First-principles data

Crystal, Space group, Method, Remark, Formation energy referenced to the Cmcm phases of SrSnAs and SrSnP [meV per atom]
Sr2Sn2AsP, Pm, r2SCAN, doubtful, 8.510